{"compound": "single Rh adatom on bare CoSi2(111), ending in a Si-Co-Si trilayer", "method": "r2SCAN+rVV10", "d(ad–Si), shortest, most stable site [Å]": 2.34, "height above the topmost atom of the clean surface at the most stable adsorption site [Å]": 0.78, "Bader charge at the most stable site [e]": -0.78, "size of the adatom's Hirshfeld spin moment at its lowest-energy binding site [Bohr magnetons]": 0.00}
{"compound": "single rhodium adatom on the silicon (100)-(2×1) surface with one chlorine atom bonded to every dimer atom", "method": "r2SCAN+rVV10", "remark": "the adatom is metastable, as it's lower once it enters or rearranges the surface; it lies within the top layers, so is no ordinary adatom", "d(ad–Si), shortest, most stable site [Å]": 2.35, "height above the topmost atom of the clean surface at the most stable adsorption site [Å]": -3.28, "Bader charge at the most stable site [e]": -0.50, "size of the adatom's Hirshfeld spin moment at its lowest-energy binding site [Bohr magnetons]": 0.45}
{"compound": "lone Ir adatom on an Si-doped Ir(111) surface (1/4 of top-layer sites substituted)", "method": "r2SCAN+rVV10", "remark": "the program warned about an electronic state; the added element's arrangement is assumed", "d(ad–Si), shortest, most stable site [Å]": 2.22, "height above the topmost atom of the clean surface at the most stable adsorption site [Å]": 1.43, "Bader charge at the most stable site [e]": -0.67, "size of the adatom's Hirshfeld spin moment at its lowest-energy binding site [Bohr magnetons]": 0.39}